compound	space group	case	theory	remark	relaxed W<sub>sep</sub> (total for the two surfaces) [J m⁻²]
Co	P6<sub>3</sub>/mmc	decohesion at a (0001) layer of niobium atoms substituting for cobalt, Nb areal density 4.78 nm⁻², i.e. 1 per 4 in-plane primitive cells, uncharged cell, interlayer spacing 1.98 Å at the cut	r2SCAN on rescaled PBEsol geometries	not checked against measurements	4.23
Al	Fm-3m	decohesion at a (111) layer of zinc atoms substituting for aluminum, Zn areal density 3.63 nm⁻², i.e. 1 per 4 in-plane primitive cells, uncharged cell, interlayer spacing 2.30 Å at the cut	RPBE on rescaled r2SCAN geometries	not checked against measurements	1.438
Cu	Fm-3m	cleavage through a sheet of Zr on Cu sites in the (111) plane, 4.52 Zr per nm² or 1 per 4 primitive cells of the plane, neutral cell, cut between atomic planes 2.06 Å apart	r2SCAN+rVV10 on r2SCAN geometries	not checked against measurements	3.03